DFT results

Crystal, System, Functional, Average P–C bond length over 3 bonds to the defect P [angstrom]
4H-SiC, "sulfur substituting for carbon complexed with phosphorus substituting for silicon, 4H polytype, charge state +1, point group Cs", PBEsol at r2SCAN's lattice, 1.804